First-principles data

(-111) face of β-ZrF4, ligand transfer F* + SiCl3(CH3) → Cl* + SiFCl2(CH3), which hands Cl to a top Zr atom (originally bonded to 6 F), A = 1.80 nm² per surface cell | r2SCAN+rVV10 | Bader charge of the reacting Zr atom at the transition state 2.86 e | Bader charge of the reacting F atom at the transition state -0.80 e | Bader charge of the reacting Si atom at the transition state 2.99 e | Bader charge of the reacting Cl atom at the transition state -0.69 e